{"compound": "Mo(s) formation from MoF₆(g) and 3 CH₃OH(g) with 3 HCHO(g) and 6 HF(g) as by-products", "method": "ωB97M(2) with measured sublimation enthalpies", "remark": "the same calculation in ωB97M-V missed its lab check", "reaction enthalpy at 298 K [eV]": 2.73}